Computed values

compound; case; functional; remark; core-level Mo 3d5/2 binding energy (from the Fermi level, calibrated to one measured line) [eV]; core-level Mo 3d5/2 binding-energy shift (relative to the substrate's own line) [eV]
Mo(110), with half a layer of O in threefold hollows (2×1); "surface Mo atom (bonded to O, H and 10 Mo; 1.2 Å below the adsorbate-free surface's top heavy atom) beside the adsorbed product of the step SiH3(NiPr2) → SiH3* + NiPr2*, coverage 0.89 per nm²"; RPBE ΔSCF on r2SCAN+rVV10 geometries; "its lab check passed, but had no case like this; the product may have lower forms"; 227.94; 0.04